[HSE06] Au₈ScHf₅ in Amm2: volume = 19.0 Å^3/atom
[r2SCAN+SOC] Pt₃YAs in I4mm: volume = 18.2 Å^3/atom
[PET-MAD-S 1.6 (machine-learned potential)] Ga₂S₅ in I4/m: volume = 21.1 Å^3/atom
[r2SCAN] Nb2MoAl12 in Cm: volume = 16.5 Å^3/atom